DFT-PBEsol gives the band of the symmetric Si-Cl stretch of Cl bonded to Si (mixed with the motion of the slab's own bonds; Si-Si stretch of Si bonded to two Cl and two Si; one mode per cell) at the reacting site after the step SiCl2(g) → SiCl2* (at the two atoms of one dimer (bare Si and bare Si)) on pristine Si(001)(2×1) (2.4 nm² surface cell) (remark: not checked against measurements; the product may have lower forms; less sure, as it couples to atoms that were held) an IR intensity per cell with the field normal to the surface of 12 km/mol.